{"formula": "low-density amorphous structure of InGaZnO4 at 4.75 grams per cubic centimetre", "case": "O atom (bonded to 1 In, 1 Ga and 1 Zn; to 2 In, 1 Ga and 1 Zn without the defect; 2.78 Å from the defect) at interstitial H (charge -1; as a hydroxyl; nearest metals Zn at 2.4 Å, In at 2.5 Å, Zn at 2.5 Å, Zn at 2.9 Å and Ga at 3.1 Å)", "xc": "r²SCAN", "remark": "such values missed their lab check; a learned potential made the glass; metals trap two of the electrons, and in HSE06 such forms are almost never as stable as charge +1", "quadrupole coupling C_Q of ¹⁷O [MHz]": -5.29, "field-gradient asymmetry η": 0.68}
{"formula": "m-Hf0.5Zr0.5O2 (111) slab in vacuum (P21/c, 8 cation layers)", "case": "Hf and Zr in alternate planes, with 4 × (O replaced by 2 F) on each face per 49 Å² cell", "xc": "one-shot HSE06 on r²SCAN+rVV10 orbitals and geometries", "remark": "this method missed its lab check; the k-mesh can miss a band edge", "ionisation energy (from the bulk band edge, face with the higher vacuum level) [eV]": 10.61, "ionisation energy (from the bulk band edge, face with the lower vacuum level) [eV]": 10.58}
{"formula": "CCHCHCHCCH2CH2CO + O → CCHCHCHCCHCH2CO + OH reaction with all species adsorbed on Rh(111)", "xc": "r²SCAN+rVV10//rev-vdW-DF2", "remark": "the same calculation in rev-vdW-DF2 missed its lab check; the slab's lower magnetic state isn't used", "activation barrier from the separately adsorbed reactants [eV]": 1.31}
{"formula": "clean AlN(10-10)", "case": "Cl atom (bonded to 2 Al of the surface) of reacted AlCl3 (split into AlCl2 (on Al and N) and Cl (on Al)), coverage 1.08 per nm²", "xc": "r²SCAN on r²SCAN+rVV10 geometries", "remark": "other products may be lower", "Bader charge of Cl (ground state) [e]": -0.85, "Bader charge of Cl (with the core hole, counting its charge) [e]": -0.05, "adsorbate's gain of Bader electrons with the core hole (which overstates the charge transfer)": 0.17}
{"formula": "amorphous ternary oxide containing indium and zinc in a mole ratio of 2 to 1", "case": "In atom (neighbours O at 2.06, 2.08, 2.10, 2.19 and 2.23 Å; nearest metal Zn at 3.20 Å; 4.65 Å from the defect) at an O vacancy (charge +1; the missing O was bonded to 1 In and 3 Zn; nearest metals Zn at 1.9 Å, Zn at 2.4 Å, In at 2.4 Å, Zn at 2.5 Å and In at 3.3 Å)", "xc": "r²SCAN", "remark": "not checked against measurements; a learned potential made the glass; this method's Ga and In couplings were 30 to 70% too small in two measured radicals; the isotropic part lacks core polarization; this form is never the stable one in HSE06", "isotropic ¹¹⁵In hyperfine coupling [MHz]": -34.3, "principal ¹¹⁵In hyperfine value (smallest in size) [MHz]": -33.9, "principal ¹¹⁵In hyperfine value (middle in size) [MHz]": -34.3, "principal ¹¹⁵In hyperfine value (largest in size) [MHz]": -34.7}
{"formula": "5-layer stack of BN in Ab Ca Ab Ba Ac stacking", "case": "sites lettered from the bottom, anions in capitals", "xc": "r²SCAN+rVV10", "remark": "not checked against measurements", "theoretical band gap [eV]": 4.8}
{"formula": "amorphous Ta2O5 surface bearing 4.7 OH groups per nm²", "case": "reaction O-H* + Ru(EtCp)2 → O-Ru(EtCp)* + EtCpH (Ru(EtCp)2 = bis(ethylcyclopentadienyl)ruthenium) at a full inhibitor layer of acetylacetone (enol) (bound by Hacac + OH* → C5H7O2* + H2O; 3.1 per nm²), 1.27 nm² cell, gas at 10 Pa", "xc": "transition-state theory on r²SCAN+rVV10", "remark": "not checked against measurements; no saddle was found; one patch of a glass that a learned potential made; the products lie above the transition state; the slab has a lower form; with estimated vibrations", "log10 of the reaction probability per collision (250 °C)": -16.7}
{"formula": "amorphous In-Ga-Zn oxide (In:Ga:Zn = 5:1:3)", "case": "O atom (bonded to 4 In; 3.84 Å from the defect) at interstitial H (charge +1; as a hydroxyl; nearest metals In at 2.5 Å, In at 2.7 Å, Zn at 2.8 Å, In at 2.9 Å and In at 3.0 Å)", "xc": "r²SCAN", "remark": "not checked against measurements; a learned potential made the glass; without the cell's charged background, about 0.2 eV higher per unit of positive charge; with the core hole its sign may differ", "initial-state O 1s binding-energy shift (relative to its element's mean in the defect-free film) [eV]": 0.51, "initial-state O 1s binding-energy shift (relative to the same atom without the defect) [eV]": -0.01}
{"formula": "amorphous In-Ga-Zn oxide (In:Ga:Zn = 1:2:1)", "case": "In atom (neighbours O at 2.05, 2.13, 2.16, 2.26 and 2.37 Å; nearest metal Ga at 2.79 Å; 2.13 Å from the defect) at an O vacancy (charge +1; the missing O was bonded to 1 In, 1 Ga and 1 Zn; nearest metals Ga at 1.9 Å, In at 2.1 Å, Zn at 2.1 Å, Zn at 3.4 Å and Ga at 3.5 Å)", "xc": "LAK on r²SCAN geometries", "remark": "a learned potential made the glass; this form is never the stable one in HSE06", "net s spin on the atom (in its PAW sphere) [electrons]": 0.040, "net p spin on the atom (in its PAW sphere) [electrons]": 0.040, "net d spin on the atom (in its PAW sphere) [electrons]": 0.007}
{"formula": "the gas-phase reaction HfCl4 + H2O → HfCl3(OH) + HCl", "xc": "r²SCAN-D4//PBE0-D3(BJ)", "remark": "not checked against measurements; the saddle lies below the separated products; the barrier from the reactants' complex may be much higher", "activation enthalpy at 298 K (one step, from separated reactants) [kJ/mol]": 5.5}
{"formula": "Al in place of one Si atom 2.7 Å below the Si-terminated hexagonal MoSi2(10-11) surface", "xc": "rev-vdW-DF2", "remark": "this method missed its lab check on pure metals", "substitution energy (Al taken from solid Al, Si returned to solid Si) [eV]": 0.06, "segregation energy (from the like site 4.5 Å deep, negative if this site is favored) [eV]": -0.01}
{"formula": "gaseous Si(NiPr2)", "case": "name: (diisopropylamido)silicon", "xc": "ωB97X-D3(BJ)", "Hirshfeld charge on the Si atom [e]": 0.04, "Hirshfeld charge on the diisopropylamido ligand [e]": -0.03, "Hirshfeld spin population on the Si atom": 0.84, "Hirshfeld spin population on the diisopropylamido ligand": 0.16}
{"formula": "thermal ALD of NiSi on Ni/Si-terminated NiSi(111) from Ni(dmap)2, then SiH2Cl2", "case": "doses: 10 Pa for 2 s then 100 Pa for 10 s, with 5 s purges, dmap: 1-dimethylamino-2-propoxide", "xc": "a mean-field microkinetic model on rev-vdW-DF2 (worse than guessing on published processes)", "remark": "this model missed its lab check; the precursor already loosens a ligand as it lands; the model has no sink for the precursor's carbon, so any that stays limits growth; saturation is unsure, as dense layers rebuild the surface; no growth of NiSi, with solid C favoured; that may be false, as this functional puts deposition too far uphill", "net Ni growth per cycle (300 °C) [atoms/nm²]": 0.00, "net Si growth per cycle (300 °C) [atoms/nm²]": 0.00}
{"formula": "hydrogenated amorphous SiCN with 39 atomic percent hydrogen (simulated as Si36N22C28H54)", "case": "one NH3 molecule, at one cell's bottleneck, centred 1.9 Å from the nearest atom of the undisturbed glass, closest contact N to H 2.02 Å, at the transition state", "xc": "r²SCAN+rVV10", "remark": "the glass is a bond-switching model", "harmonic wavenumber of the guest with the glass held still (7th highest mode) [cm-1]": 430, "harmonic wavenumber of the guest with the glass held still (8th highest mode) [cm-1]": 350, "harmonic wavenumber of the guest with the glass held still (9th highest mode) [cm-1]": 250, "harmonic wavenumber of the guest with the glass held still (10th highest mode) [cm-1]": 220, "harmonic wavenumber of the guest with the glass held still (11th highest mode) [cm-1]": 210}
{"formula": "rutile TiO2", "xc": "r²SCAN+rVV10 with PBEsol's Born charges and ε∞", "remark": "this method missed its lab check; functionals disagree over twofold along one direction; undoped rutile TiO2 comes out much too soft", "static dielectric constant (at 0 K)": 327}
{"formula": "α-cristobalite SiO2(101) with 4.9 single silanols per nm²", "case": "C atom (in C12H29HfO4; bonded to 3 H and C; one of 8 alike) of reacted Hf(OiPr)4 (turned into C12H29HfO4 (with H from the slab, on O)), coverage 0.61 per nm²", "xc": "r²SCAN ΔSCF on r²SCAN+rVV10 geometries", "remark": "not checked against measurements; other products may be lower", "core-level C 1s binding-energy shift (relative to C bonded to 3 H and C in gaseous Hf(OiPr)4) [eV]": -0.30, "initial-state part of the C 1s shift (relative to C bonded to 3 H and C in gaseous Hf(OiPr)4) [eV]": 0.25, "final-state (screening) part of the C 1s shift (relative to C bonded to 3 H and C in gaseous Hf(OiPr)4) [eV]": -0.55}
{"formula": "cluster of 5 W atoms on a WSe2 monolayer", "case": "unreacted with the surface", "xc": "rev-vdW-DF2", "remark": "the same calculation in r2SCAN+rVV10 missed its lab check", "energy of the heaped or upright form less the flat-lying form [eV]": -2.43}
{"formula": "O-for-S substitution in suspended single-layer SnS with puckered (phosphorene-like) structure", "xc": "r²SCAN+rVV10", "remark": "the same atoms are lower as another defect; such values missed their lab check", "transition level above valence band (0/-2) [eV]": 2.02, "transition level below conduction band (0/-2) [eV]": -0.15, "transition level relative to the vacuum level (0/-2) [eV]": -2.94}
{"formula": "bare (001) surface of C54-TiSi2", "case": "surface Si atom (bonded to 2 Si and 3 Ti, and to N of the adsorbate; level with the adsorbate-free surface's top heavy atom; one of 2 alike) beside intact adsorbed N2O, coverage 0.64 per nm²", "xc": "PBEsol ΔSCF on r²SCAN+rVV10 geometries", "remark": "its lab check passed, but had no case like this; the thin slab distorts; the surface is metastable, as it has a lower form; at best metastable, as a reacted form is lower", "core-level Si 2p3/2 binding energy (from the Fermi level, calibrated to one measured line) [eV]": 99.65, "core-level Si 2p3/2 binding-energy shift (relative to the substrate's own line) [eV]": 0.49}
{"formula": "Al(CH3)2Cl* + TiCl4* → Al(CH3)2Cl2* + TiCl3* on Al3Ti(110) (Al termination)", "xc": "rev-vdW-DF2", "remark": "this method puts whole depositions too far uphill; an adsorbate has partly split", "reaction energy (each species adsorbed separately) [eV]": 0.28}
{"formula": "gas-phase reaction Fe(acac)2 + H2O → Fe(OH)(acac) + Hacac", "case": "acac: acetylacetonato", "xc": "transition-state theory on ωB97M-V", "remark": "not checked against measurements; the saddle lies below the separated products; the barrier from the reactants' complex may be much higher", "log10 of the rate per molecule in s⁻¹ under 100 Pa of the co-reactant (200 °C)": -0.7, "log10 of the rate per molecule in s⁻¹ under 100 Pa of the co-reactant (300 °C)": 1.2, "log10 of the rate per molecule in s⁻¹ under 100 Pa of the co-reactant (400 °C)": 1.5}
{"formula": "gas-phase dissociation GeF4(py)⁻ → GeF3(py)⁻ (as loosely held pieces) + F", "case": "py: pyridine", "xc": "ωB97M-V//ωB97X-D3(BJ)", "remark": "not checked against measurements", "dissociation energy at 0 K [eV]": 3.05}
{"formula": "HOAc on an otherwise adsorbate-free Ni(111) facet", "case": "coverage 1.20 per nm², intact", "xc": "r²SCAN+rVV10", "net Bader charge on the adsorbate [e]": -0.04, "work function change on adsorption [eV]": -1.15, "magnitude of the adsorbate's Hirshfeld spin moment [μB]": 0.01}
{"formula": "reaction Ru(Me-amd)2(CO)2* → Ru(CH3NC(CH3)NCH2)(Me-amd)(CO)2* + H* on Ru(0001)", "case": "Me-amd: N,N'-dimethylacetamidinate", "xc": "r²SCAN+rVV10//rev-vdW-DF2", "remark": "the same calculation in rev-vdW-DF2 missed its lab check", "activation barrier from the adsorbed reactant [eV]": 0.66, "energy of the transition state relative to the gas-phase reactant [eV]": -3.65}
{"formula": "H⁺ release in aqueous medium ([PbCl2(H2O)] + H2O ⇄ [PbCl2(OH)(H2O)]⁻ + H⁺)", "xc": "ωB97M-V/SMD//B3LYP-D4 with 12 explicit outer waters", "remark": "this method missed its lab check; the method's mean absolute error on like measurements is 1.6 log units", "pKa at 25 °C": 6.7, "standard Gibbs energy of reaction at 25 °C [kJ/mol]": 38.0}
{"formula": "mono-Cl-terminated Si(100)-(2×1) (one Cl bonded to each dimer atom)", "case": "etch step (*Ge)2SiCl2 + HCl(g) → (*Ge)SiCl3 + *GeH (HCl breaking the Si-Ge back bond; once the site has reacted with 1 Cl2; Ge in place of two of the site's Si neighbours), 1.18 nm² cell", "xc": "HSE06-D3(BJ)//r²SCAN+rVV10 with a CCSD(T) cluster correction", "remark": "r2SCAN+rVV10 missed its lab check on barriers; a lower path may exist; includes the strain of a crowded layer", "activation barrier (from the adsorbed state) [eV]": 2.25, "transition-state energy (relative to the separated reactants) [eV]": 2.09, "reverse barrier [eV]": 2.08, "overall barrier (largest rise from any state to a later one) [eV]": 2.25}
{"formula": "SiH2Cl adsorbed on Si-terminated TaSi2(10-12)", "xc": "rev-vdW-DF2", "remark": "this method missed its lab check", "formation energy (against SiH4(g), HCl(g) and H2(g)) [eV]": -1.77}
{"formula": "TiCl2(OH)⁻ formation through loss of neutral OH in DEA to gaseous TiCl2(OH)2", "xc": "CCSD(T)//ωB97X-D3(BJ)", "remark": "not checked against measurements; a large triples correction; a structure keeps a stray imaginary mode", "thermochemical threshold energy at 0 K [eV]": 3.23}
{"formula": "monoclinic ZrO2", "sg": "P21/c", "case": "Gd on Zr's site", "xc": "r²SCAN", "remark": "this charge state isn't settled", "Bader charge of the Gd atom (defect charge +1) [e]": 2.19}
{"formula": "layered hexagonal (held flat) ZnO with Li on 4.17% of the cation sites and In on 4.17% of the cation sites", "case": "stress-free, one quasi-random Zn44Li2In2O48 cell", "xc": "HSE06 on r²SCAN+rVV10 geometries", "remark": "this method missed its lab check", "theoretical band gap (counting any defect levels) [eV]": 2.5}
{"formula": "amorphous form of In2O3", "case": "O atom (bonded to 4 In at 2.11 to 2.23 Å), defect-free, quenched sample 1", "xc": "HSE06 on r²SCAN geometries", "remark": "such values missed their lab check; a learned potential made the glass; the sign means little, as η is near 1", "quadrupole coupling C_Q of ¹⁷O [MHz]": -2.20}
{"formula": "HCO adsorbed on Ni-terminated δ-Ni2Si(100) (axes b < a < c)", "xc": "rev-vdW-DF2", "shortest bond from adsorbate C to surface Ni [Å]": 1.86, "shortest bond from adsorbate O to surface Ni [Å]": 1.97, "C-H bond length within the adsorbate [Å]": 1.12, "C-O bond length within the adsorbate [Å]": 1.25}